Simulation summary

Crystal	System	Functional	Remark	Base-10 logarithm of the TiN(100)-to-Si3N4 uptake rate ratio at 250 °C	Base-10 logarithm of the TiN(100)-to-Si3N4 uptake rate ratio at 350 °C
adsorbate-free TiN(100) versus a-Si3N4 with coverages of 4.3 NH2 nm⁻² and 4.3 NH nm⁻²	initial uptake of RuO4 after the inhibitor trichloro(propyl)silane (100 Pa; a full layer wherever it stays), precursor gas at 10 Pa	transition-state theory on r²SCAN+rVV10 (no better than guessing on published processes)	this method missed its lab check on sticking probabilities; first steps on ideal surfaces, not a film's selectivity; one patch of a glass that a learned potential made; the slab has a lower form; this approach missed its lab check on selectivity; uptake on Si3N4 may be too low; uptake on TiN(100) may be too high	10.0	9.2